Task: estimate the r2SCAN+SOC result for neutral Hf_{Zr} in RhRuZrHf (F4̄3m) (supercell size: 32 atoms).
Answer: density of states within about 0.4 eV of the Fermi energy 0.733 states/eV per atom

Task: estimate the hybrid DFT (HSE06) result for WZrN (P4/nmm).
Answer: density of states within about 0.4 eV of the Fermi energy 0.709 states/eV per atom

Task: estimate the optB88-vdW result for neutral Nᵢ in Cu₆Pd₆La (C2/m) (supercell size: 26 atoms).
Answer: density of states within about 0.4 eV of the Fermi energy 0.409 states/eV per atom

Q: What does DFT (PBEsol) give for Cr_{Fe} in Ni₁₁CoFe₂Mn₂ (Pmmm) (substituted fraction x = 1/4)?
A: The density of states within about 0.4 eV of the Fermi energy is 0.987 states/eV per atom, the near-EF spin polarization is -0.05 %, the total spin magnetic moment of the cell is 35.87 μB and the maximum local spin moment is 3.101 μB.

Task: estimate the r2SCAN+rVV10 result for neutral W_{Ta} (site 2 of 2) in WNbTa₂S₈ (Pmm2) (supercell size: 24 atoms).
Answer: density of states within about 0.4 eV of the Fermi energy 0.473 states/eV per atom

Q: What does GFN1-xTB (tight binding) give for As_{Ge} (site 5 of 6) in Ge₆C (C2/m) (substituted fraction x = 1/24)?
A: The density of states within about 0.4 eV of the Fermi energy is 0.188 states/eV per atom.

Q: What does hybrid DFT (HSE06) give for neutral Ta_{Al} (site 1 of 2) in Al₄Ir₅Ta (P4/mmm) (supercell size: 40 atoms)?
A: The density of states within about 0.4 eV of the Fermi energy is 0.143 states/eV per atom.

Q: What does HSE12 give for neutral Va_{Si} in Ta₃Ti₃C₄Si₂ (P3̄m1) (supercell size: 48 atoms)?
A: The density of states within about 0.4 eV of the Fermi energy is 0.265 states/eV per atom.

Task: estimate the rev-vdW-DF2 result for Y_{Sr} in Al₂Mg₆Sr (P4/mmm) (substituted fraction x = 1/4).
Answer: density of states within about 0.4 eV of the Fermi energy 0.432 states/eV per atom

Task: estimate the hybrid DFT (HSE06) result for Cu substituting for Ag in Ca2Pd2Ag (C2/m) (1 in 6).
Answer: density of states within about 0.4 eV of the Fermi energy 0.278 states/eV per atom

Q: What does DFT (r2SCAN) give for Ag_{Ca} in Ti₂CaO₄ (Cmcm) (substituted fraction x = 1/6)?
A: The density of states within about 0.4 eV of the Fermi energy is 0.400 states/eV per atom.

Q: What does DFT (PBEsol) give for CuAl2-type NiTa₂?
A: The density of states within about 0.4 eV of the Fermi energy is 0.904 states/eV per atom, the arithmetic mean of the Voigt and Reuss shear moduli is 90.63 GPa, the modulus of elasticity (Hill average) is 240.8 GPa, the c11 is 350.0 GPa, the c12 is 204.1 GPa and the c13 is 149.0 GPa.

Q: What does DFT (r2SCAN) give for PdFe₃Ti₄ (P4/mmm) (remark: doubtful)?
A: The density of states within about 0.4 eV of the Fermi energy is 0.727 states/eV per atom, the near-EF spin polarization is -7.01 % and the maximum local spin moment is 1.999 μB.

Task: estimate the hybrid DFT (HSE06) result for neutral Va_{Ag} (site 1 of 3) in Ag₅IrSc₆ (C2/m) (supercell size: 36 atoms).
Answer: density of states within about 0.4 eV of the Fermi energy 0.572 states/eV per atom

Task: estimate the DFT (PBEsol) result for Au substituting for Ag (site 2 of 2) in AgAl5 (P3m1) (1 in 8).
Answer: density of states within about 0.4 eV of the Fermi energy 0.375 states/eV per atom

Task: estimate the DFT (r2SCAN) result for PtNb₂Zr (Ama2).
Answer: density of states within about 0.4 eV of the Fermi energy 0.727 states/eV per atom

Q: What does DFT (r2SCAN) give for Ta substituting for V (site 2 of 3) in V5S8 (C2/m) (1 in 10)?
A: The density of states within about 0.4 eV of the Fermi energy is 0.336 states/eV per atom, the near-EF spin polarization is 74.80 % and the maximum local spin moment is 1.972 μB.

Q: What does TASK give for neutral Va_{Rh} in Zn₃Rh₂IrZr₃ (P31m) (supercell size: 27 atoms)?
A: The density of states within about 0.4 eV of the Fermi energy is 0.665 states/eV per atom.

Q: What does DFT (PBEsol) give for Zn₄Au₅Hf (P4/mmm)?
A: The density of states within about 0.4 eV of the Fermi energy is 0.379 states/eV per atom.

Q: What does DFT (LDA) give for Sb_{Bi} in Bi₂Pt (P3̄m1) (16.7% Sb doping)?
A: The density of states within about 0.4 eV of the Fermi energy is 0.550 states/eV per atom.

Task: estimate the DFT (r2SCAN) result for neutral Snᵢ in Sn₃Ge₃Si₈ (P1) (supercell size: 42 atoms).
Answer: density of states within about 0.4 eV of the Fermi energy 0.099 states/eV per atom

Task: estimate the r2SCAN+SOC result for Rb_{Ba} in NiBa₂SbO₆ (I4/mmm) (substituted fraction x = 1/6) (remark: doubtful: the average over energy may be far from the value at the Fermi level itself, and can even change the other way).
Answer: density of states within about 0.4 eV of the Fermi energy 0.255 states/eV per atom

Task: estimate the MS-PBEl result for Nb_{Zr} in Zr₂Y₃N₄ (P3̄m1) (substituted fraction x = 1/8).
Answer: density of states within about 0.4 eV of the Fermi energy 0.360 states/eV per atom

Q: What does AM05 give for Pb_{Ti} in C54 TiSi₂ (Fddd) (substituted fraction x = 1/12)?
A: The density of states within about 0.4 eV of the Fermi energy is 0.402 states/eV per atom.

Q: What does OFR2 give for Co₅Si₃ (P6₃/mcm)?
A: The density of states within about 0.4 eV of the Fermi energy is 0.838 states/eV per atom, the near-EF spin polarization is -55.97 % and the maximum local spin moment is 0.928 μB.

Task: estimate the DFT (LDA) result for Ag₄Pt₃ (R3).
Answer: density of states within about 0.4 eV of the Fermi energy 0.679 states/eV per atom

Task: estimate the mBEEF result for Sb_{As} in Nb₂BAs (P6₃/mmc) (substituted fraction x = 1/8).
Answer: density of states within about 0.4 eV of the Fermi energy 0.293 states/eV per atom

Task: estimate the hybrid DFT (HSE06) result for Fe_{Cu} (next to 1 Ag, 1 Co and 10 Cu) in Cu₅AgCo (P1) (substituted fraction x = 1/20).
Answer: density of states within about 0.4 eV of the Fermi energy 0.259 states/eV per atom, near-EF spin polarization -5.95 %, total spin magnetic moment of the cell 3.371 μB and maximum local spin moment 3.409 μB

Task: estimate the DFT (r2SCAN) result for Co₃Fe₂Pt₄Mn (P2/m).
Answer: density of states within about 0.4 eV of the Fermi energy 0.768 states/eV per atom, near-EF spin polarization -56.11 % and maximum local spin moment 3.651 μB

Task: estimate the hybrid DFT (HSE06) result for Au substituting for Sb in Cu3SbS4 (Pmn21) (1 in 4) (remark: doubtful: the cell isn't fully relaxed).
Answer: density of states within about 0.4 eV of the Fermi energy 0.180 states/eV per atom

Task: estimate the DFT (PBEsol) result for neutral Nᵢ in GaY₈Te₄S₃ (R3̄m) (supercell size: 32 atoms).
Answer: density of states within about 0.4 eV of the Fermi energy 0.377 states/eV per atom

Q: What does DFT (PBEsol) give for Al₉Sc₂Mg (P4/mmm)?
A: The density of states within about 0.4 eV of the Fermi energy is 0.385 states/eV per atom.